Within optB88-vdW//rev-vdW-DF2, the reaction Ti(CH3CH(CH2)O)* → Ti* + CH3CH(CH2)O* on Si/Ti-terminated C54-TiSi2(131) (axes a < b < c) (remark: this method puts whole depositions too far uphill) is found to have a reaction energy (each species adsorbed separately) of 0.49 eV. Within harmonic transition-state theory on r2SCAN+rVV10//rev-vdW-DF2, the reaction TaCp(NH)* + H* → Ta(NH)* + CpH* on N-terminated ε-TaN(10-11) (remark: the same calculation in rev-vdW-DF2 missed its lab check on barriers; the saddle has no imaginary mode on a rigid slab; the surface itself rearranges; the saddle is only one stage's, and another may be higher; DFT didn't follow the whole path; the saddle is mainly another motion than the bond's breaking) is found to have a log10 of the forward rate constant in s⁻¹ (200 °C, per site at unit coverages) of -31.5, a log10 of the forward rate constant in s⁻¹ (300 °C, per site at unit coverages) of -23.8, a log10 of the forward rate constant in s⁻¹ (400 °C, per site at unit coverages) of -18.4 and a log10 of the backward rate constant in s⁻¹ (300 °C, per site at unit coverages) of -9.7. Within LC-ωPBE-D3(BJ)/SMD//B3LYP-D4 with no outer waters, the conversion of [VO2(OH)2]⁻ and C6H6O2 into [VO(C6H4O2)(OH)2(H2O)]⁻ in water (ligand, in any protonation state: catecholate) (remark: not checked against measurements, and ωB97M-V/SMD's mean absolute error on binding constants is 9.3 log units) is found to have a log10 of the equilibrium constant at 25 °C of -4.5. Within HISS, Zn on Al's site near the interface of amorphous Al2O3 on amorphous InGaZn4O7 (0.9 Å into the amorphous Al2O3 from interface 2, at a site bonded to 5 O) (remark: one site in one model; involves a charge at which the stack's own anions bond to each other; not converged with the cell's size; the same calculation in HSE06 missed its lab check) is found to have an effective correlation energy U (charge 0) of 0.17 eV. Within r2SCAN with HSE06 band edges, a substitutional bismuth impurity at the aluminum site in ScAl7N8 in Cm (ordered alloy, Wyckoff position 2a, coordinated by 4 N at an average distance of 1.91 Å) is found to have a highest stable charge of 2 e and a lowest stable charge of -2 e. the gas-phase ion-pair formation e⁻ + MnCp(CO)(SMe2) → MnCp(SMe2)⁻ (as loosely held pieces) + CO⁺ + e⁻ was studied in r2SCAN-D4//ωB97X-D3(BJ) (remark: not checked against measurements), where its thermochemical threshold energy at 0 K equals 15.43 eV. CF3C(O)2CHC(CF3)O(ads) on Rh(100) was studied in rev-vdW-DF2 (remark: this method missed its lab check), where its formation energy (against H2O(g), CH4(g), HF(g) and H2(g)) equals 8.78 eV. Within PBEsol, the band of the rock of CH3 bonded to Si (the highest in wavenumber of 4 such; 3 modes per cell) at the reacting site after the step N-H* + SiMe3(NMe2) → N-SiMe3* + HNMe2 on amorphous Si3N4 surface carrying 4.3 × 10¹⁴ NH2/cm² and 4.3 × 10¹⁴ NH/cm² (simulation cell of 1.2 nm²) (remark: such values missed their lab check in r2SCAN+rVV10; one small patch, and a learned potential made the glass; the product may have lower forms) is found to have a harmonic wavenumber (intensity-weighted mean) of 828 cm-1. atomic I adsorbed on Ru(0001) precovered with 1.3 hfac per nm² (1.59 nm² cell, hfac: hexafluoroacetylacetonate) was studied in RPBE//rev-vdW-DF2 (remark: the same calculation in rev-vdW-DF2 missed its lab check on clean surfaces; the clean surface's cell may differ in width), where its change in adsorption energy from the clean surface (positive if weaker) equals -0.01 eV. Within r2SCAN+rVV10 on rescaled r2SCAN geometries, an interstitial phosphorus atom in RhSi in Pnma (minimum-energy configuration, P uptake from P2 gas) (remark: not checked against measurements; the lowest interstitial has a host atom off its site, which may take a high barrier to reach; in the undisturbed crystal it would dissolve less, bind to vacancies more strongly and perhaps move faster) is found to have a solution energy (without zero-point energy) of 1.40 eV and a solution energy (with zero-point energy from r2SCAN) of 1.43 eV. Within ωB97M-V//ωB97X-D3(BJ), the O-atom transfer RhH(PF3)3(g) + N2O(g) → RhH(O)(PF3)3(g) + N2(g) (remark: this method missed its lab check on activation energies; a far lower saddle may exist) is found to have an activation enthalpy at 298 K (from separated reactants, singlet path) of 171.7 kJ/mol. A Ga atom (bonded to 4 O; 2.90 Å from the defect) at an O vacancy (charge +2; the missing O was bonded to 1 In and 2 Ga; nearest metals Ga at 2.0 Å, Ga at 2.3 Å, In at 2.5 Å, Ga at 2.9 Å and Ga at 3.1 Å) in amorphous InGaO_x (In/Ga = 1/2) was studied in HSE06 on r2SCAN geometries (remark: such values missed their lab check; a learned potential made the glass), where its quadrupole coupling C_Q of ⁷¹Ga equals 14.8 MHz. octafluorocyclobutane adsorbed on fluorinated wurtzite ZnO(10-10), with 11.9 F per nm² (coverage 0.75 per nm², intact) was studied in r2SCAN+rVV10 (remark: not checked against measurements; the surface is metastable, as it has a lower form), where its adsorption energy (negative if bound) equals -0.58 eV. Within HSE06, a Si dangling bond backed by two O and one Ge near the interface of SiO2 on the (001) face of Ge (1.1 Å from interface 2 on the amorphous SiO2 side) (remark: one site in one model; this method missed its lab check) is found to have an isotropic Si-29 hyperfine coupling of the atom with the most spin (charge state 0) of -724.0 MHz. the reaction Rh(CH2CHCH2)3(g) + Al(CH3)3(g) → RhAl(s) + 5/2 CH3CHCH2(g) + 9/4 C2H4(g) was studied in optB88-vdW//rev-vdW-DF2 (remark: this method missed its lab check, putting depositions too far uphill), where its electronic reaction energy equals -2.12 eV, its reaction free energy with each gas at 1 bar (200 °C) equals -4.08 eV, its reaction free energy with each gas at 1 bar (300 °C) equals -4.48 eV and its reaction free energy with each gas at 1 bar (400 °C) equals -4.86 eV. An O atom (bonded to 1 In and 2 Ga; 2.94 Å from the defect) at interstitial H (charge +1; as a hydroxyl; nearest metals Ga at 2.3 Å, Ga at 2.5 Å, In at 2.5 Å, Ga at 2.6 Å and Ga at 3.0 Å) in amorphous InGaO_x (In/Ga = 1/5) was studied in HSE06 on r2SCAN geometries (remark: such values missed their lab check; a learned potential made the glass), where its quadrupole coupling C_Q of ¹⁷O equals 6.57 MHz. Within r²SCAN, Al on Y's site next to interstitial O in cubic Y2O3 in Ia-3 (in its lowest form at each charge) (remark: not checked against measurements) is found to have a transition level above valence band (0/-2) of 1.57 eV, a pressure coefficient of the transition level's height above the valence band (0/-2) of 43 meV/GPa and a pressure coefficient of the transition level's depth below the conduction band (0/-2) of -16 meV/GPa. A pair made of a substitutional carbon impurity at the oxygen site and a substitutional strontium impurity at the hafnium site in m-HfO2 (lowest-energy structure taken separately for each charge) was studied in DD-r2SCAN (remark: not checked against measurements), where its lowest principal value of the elastic dipole (positive if it expands the crystal) (charge -2, Fermi level at the valence band top) equals 18.8 eV, its middle principal value of the elastic dipole (positive if it expands the crystal) (charge -2, Fermi level at the valence band top) equals 22.0 eV and its highest principal value of the elastic dipole (positive if it expands the crystal) (charge -2, Fermi level at the valence band top) equals 33.5 eV. A Ga atom (bonded to 4 O and 1 H; to 4 O without the defect; 1.75 Å from the defect) at an O vacancy holding one H (charge -1; as H on metal; the missing O was bonded to 2 Ga and 2 Zn; nearest metals Ga at 1.8 Å, Zn at 2.1 Å, Zn at 2.1 Å, Ga at 2.4 Å and Ga at 3.3 Å) in amorphous GaZnO_x (Ga/Zn = 2/1) was studied in r²SCAN (remark: not checked against measurements; a learned potential made the glass; metals trap two of the electrons; includes a lasting rearrangement of the glass; without the cell's charged background, about 0.2 eV higher per unit of positive charge; with the core hole its sign may differ), where its initial-state Ga 1s binding-energy shift (relative to its element's mean in the defect-free film) equals -0.19 eV and its initial-state Ga 1s binding-energy shift (relative to the same atom without the defect) equals -0.01 eV. gaseous SOBr2 (name: thionyl bromide) was studied in G0W0@ωB97X-D3(BJ)//ωB97X-D3(BJ) (remark: not checked against measurements), where its binding energy of occupied level 10 (counted from the highest, with levels of like energy grouped) equals 21.1 eV, its binding energy of occupied level 11 (counted from the highest, with levels of like energy grouped) equals 24.9 eV, its binding energy of occupied level 12 (counted from the highest, with levels of like energy grouped) equals 26.1 eV and its binding energy of occupied level 13 (counted from the highest, with levels of like energy grouped) equals 33.5 eV. SiH3SiH2* on Si-terminated tetragonal MoSi2(112) with I* preadsorbed at 5.6 nm⁻² (A = 1.24 nm²) was studied in rev-vdW-DF2 (remark: this method missed its lab check on clean surfaces; the surface itself rearranges; the layer rearranges into a higher form than its reference, and a lower one may exist; the search may have missed a lower arrangement of the layer), where its formation energy (against SiH4(g) and H2(g)) equals -0.09 eV and its change in adsorption energy from the clean surface (positive if weaker) equals 0.82 eV. the reactant complex of the gas-phase insertion Ti(N(CH3)2)2Cl2 + SiCl2 → Ti(N(CH3)2)2(SiCl3)Cl (in the singlet electronic state) was studied in ωB97M-V//ωB97X-D3(BJ) (remark: not checked against measurements), where its enthalpy at 298 K relative to the separated reactants equals -43.1 kJ/mol. An O atom (bonded to 1 In and 2 Ga; 3.75 Å from the defect) at an O vacancy (charge 0; the missing O was bonded to 2 In and 1 Ga; nearest metals Ga at 1.6 Å, In at 1.9 Å, In at 2.6 Å, Ga at 3.1 Å and In at 3.6 Å) in amorphous In-Ga oxide (In:Ga = 2:1) was studied in LAK on r2SCAN geometries (remark: such values missed their lab check; a learned potential made the glass; the sign means little, as η is near 1), where its quadrupole coupling C_Q of ¹⁷O equals -4.17 MHz. Within r2SCAN+rVV10//rev-vdW-DF2, the reaction Al(C2H5)3* → Al(C2H5)2* + C2H5* on Al/Sc-terminated Al3Sc(111) precovered with 5.2 C2H5 per nm² (A = 1.16 nm²) (remark: the same calculation in rev-vdW-DF2 missed its lab check on clean surfaces' barriers; the layer rearranges into a higher form than its reference, and a lower one may exist) is found to have an activation barrier from the adsorbed reactant of 1.95 eV and an energy of the transition state relative to the gas-phase reactant of 1.27 eV. Within PBE0-D3(BJ)/SMD//B3LYP-D4 with 12 explicit outer waters, the aqueous equilibrium [Ce(H2O)8]³⁺ + C5HF6O2⁻ ⇌ [Ce(C5HF6O2)(H2O)6]²⁺ + 2 H2O (ligand, in any protonation state: hexafluoroacetylacetonate) (remark: the same calculation in ωB97M-V/SMD missed its lab check; the method's mean absolute error on like measurements is 3.3 log units) is found to have a log10 of the binding constant at 25 °C of 8.4. the reaction Si2H6* → SiH3SiH2* + H* on Si-terminated PtSi(011) (axes b < a < c) precovered with 4.4 PF3 per nm² (1.58 nm² cell) was studied in harmonic transition-state theory on r2SCAN+rVV10//rev-vdW-DF2 (remark: the same calculation in rev-vdW-DF2 missed its lab check on clean surfaces' barriers; the layer rearranges into a lower form than its reference; the layer has a lower arrangement that the search missed; the barrier may be too high, as the path starts above the reactants' lowest state; counts from the reactant's rearranged layer; the top may be too high, as its layer is in a higher form than the reactant's; the search may have missed a lower arrangement of the layer), where its log10 of the forward rate constant in s⁻¹ (200 °C) equals -1.2, its log10 of the forward rate constant in s⁻¹ (300 °C) equals 0.9 and its log10 of the forward rate constant in s⁻¹ (400 °C) equals 2.4. Within ωB97M-V/SMD//B3LYP-D4, the second Si–N cleavage intermediate of Si(NHSiH3)(OH)2-NHSiH3 (SiN_x cluster model) in water with HF2⁻ as the attacking species (3 further explicit waters, etchant at 1 mol/L, associative path; at this point: adduct) is found to have a Si-N Wiberg bond order (bond to the leaving group) of 0.74, an intrinsic atomic orbital charge on the central Si of 1.84 e, an intrinsic atomic orbital charge on the leaving N of -1.18 e and a Si-F Wiberg bond order (new bond) of 0.49. substitutional Cl on the O site in amorphous Ga-Zn-O (Ga:Zn = 1:1) was studied in HISS (remark: a learned potential made the glass; not checked against measurements; some of its traps are shallow in r2SCAN, and may ionise in a larger cell), where its standard deviation over sites of the transition level (+1/-1) equals 0.20 eV. Within LAK on r2SCAN geometries, an In atom (with a share of the trapped electrons; neighbours O at 2.05, 2.19 and 2.34 Å; nearest metal In at 2.97 Å; 2.4 Å from the defect) at interstitial H (charge -1; as a hydroxyl; nearest metals Zn at 2.2 Å, In at 2.4 Å, In at 2.5 Å, In at 2.7 Å and In at 3.1 Å) in amorphous InZnO_x (In/Zn = 5/1) (remark: such values missed their lab check, which had only other elements; a learned potential made the glass; the structure isn't a minimum in HSE06; it may ionize in a larger cell; metals trap two of the electrons, and in HSE06 such forms are almost never as stable as charge +1; includes a lasting rearrangement of the glass) is found to have a quadrupole coupling C_Q of ¹¹⁵In of -414 MHz and a field-gradient asymmetry η of 0.48. Within r²SCAN, an O atom (bonded to 5 Zn; to 4 Zn without the defect; 2.93 Å from the defect) at an O vacancy holding one H (charge +1; as H on metal; the missing O was bonded to 5 Zn; nearest metals Zn at 1.9 Å, Zn at 2.0 Å, Zn at 2.1 Å, Zn at 2.4 Å and Zn at 2.5 Å) in amorphous InZnO_x (In/Zn = 1/2) (remark: not checked against measurements; a learned potential made the glass; without the cell's charged background, about 0.2 eV higher per unit of positive charge; with the core hole its sign may differ) is found to have an initial-state O 1s binding-energy shift (relative to its element's mean in the defect-free film) of -0.12 eV and an initial-state O 1s binding-energy shift (relative to the same atom without the defect) of 0.04 eV. Tl-doped 4H-SiC (P6₃mc, 3.0×10²¹ cm⁻³, 6.25% of Si sites substituted) (periodic array of neutral dopants, site beside 4 C (hexagonal), at the undoped r2SCAN lattice, a competing form, moved to the site beside 4 C (quasi-cubic), site symmetry 3m) was studied in r²SCAN (remark: not checked against measurements), where its energy relative to the preferred form with site symmetry 3m equals 0.10 eV, its mean nearest-neighbor distance of Tl equals 2.135 Å, its shortest nearest-neighbor distance of Tl equals 2.116 Å, its longest nearest-neighbor distance of Tl equals 2.141 Å and its displacement of Tl from the lattice site equals 0.09 Å. a bilayer of GaSe-type GaInS2 (S-Ga-In-S from the bottom) on HfSe2 in AbC BaaB stacking (registry given bottom first, anions in caps, strained to a shared lattice constant a) was studied in rev-vdW-DF2 (remark: not checked against measurements), where its valence band maximum relative to the vacuum above equals -6.064 eV and its conduction band minimum relative to the vacuum above equals -5.580 eV.